Computed values

| crystal | symmetry | case | functional | remark | vacancy-induced change in total magnetic moment [μB] |
|---|---|---|---|---|---|
| Bi3AsSe3 | R3m | neutral Se vacancy | r²SCAN | - | 0.00 |
| copper magnesium gallium selenide CuMg2GaSe4 | I-42m | neutral Cu vacancy | r²SCAN | - | 0.00 |
| potassium silver telluride KAgTe | Pnma | neutral Te vacancy | r2SCAN+rVV10 | - | 0.00 |
| B2 PdBe | Pm-3m | neutral Pd vacancy | r²SCAN | - | 0.00 |
| zirconium aluminum nitride Zr3Al2N | P4_132 | neutral N vacancy | r²SCAN | - | -0.16 |
| Zn2GeTe4 | I-42m | neutral Ge vacancy | r2SCAN+rVV10 | - | 0.00 |
| cadmium beryllium selenide Cd4BeSe5 | I-4 | neutral Se vacancy | HSE06 | - | 0.00 |
| bismuth indate | Pna2_1 | neutral O vacancy | r²SCAN | - | 0.00 |
| Ca3Pt2 | R-3 | neutral Ca vacancy | r²SCAN | - | 0.00 |
| CdAl2Sb2Te | P3m1 | neutral Al vacancy | r2SCAN+rVV10 | - | 1 |
| orthorhombic chromium orthovanadate | Cmcm | neutral O vacancy | r2SCAN+U | - | 2 |
| lithium iron oxide Li8Fe4O11 | P1 | neutral Li vacancy | r²SCAN | - | 1 |
| mercury beryllium selenide HgBeSe2 | P-4m2 | neutral Hg vacancy | r2SCAN+rVV10 | - | 0.86 |
| magnesium manganese oxide MgMn3O4 | Pm-3m | neutral Mn vacancy | r2SCAN+U | - | 3 |
| copper diphosphide | P2_1/c | neutral Cu vacancy | r²SCAN | - | 0.00 |
| ZnMnSnO4 | P4122 | neutral Mn vacancy | r2SCAN+U | - | 3 |
| lithium calcium arsenide LiCaAs | Pnma | neutral Ca vacancy | r²SCAN | - | 0.00 |
| intermetallic Li2Ag5Cd | Pbam | neutral Li vacancy | r²SCAN | - | 0.00 |
| intermetallic BaAu2Bi2 | P2_1/m | neutral Bi vacancy | r²SCAN | - | 0.00 |
| cesium praseodymium mercury selenide CsPrHgSe3 | Cmcm | neutral Se vacancy | r2SCAN+rVV10 | 4f moments left out | 0.00 |
| AgCuHgSiSe4 | I-4 | neutral Cu vacancy | r²SCAN | - | 0.00 |
| IrCuB | Fdd2 | neutral Cu vacancy | r²SCAN | - | 0.00 |
| hafnium zirconium nitride Hf2Zr3N4 | C2/m | neutral N vacancy | r²SCAN | - | 0.00 |
| Pb3O4 | P42/mbc | neutral Pb vacancy | r²SCAN | - | 0.00 |